Computed values

SrCaMg2Cu4 (P4/mmm) ((1,1) superlattice) was studied in WC, where its average DOS within approximately ±0.4 eV of the Fermi level equals 0.442 states/eV per atom.